DFT results

When BAs (#216) (in compression along [100], other stresses relaxed) is calculated with r²SCAN, the distance between the B-As neighbours that the load stretches most (at 22% compressive strain) is 2.053 Å, the distance between the B-As neighbours that the load stretches most (at 24% compressive strain) is 2.058 Å, the distance between the B-As neighbours that the load stretches most (at 26% compressive strain) is 2.065 Å, the distance between the B-As neighbours that the load stretches most (at 28% compressive strain) is 2.073 Å and the distance between the B-As neighbours that the load stretches most (at 30% compressive strain) is 2.083 Å.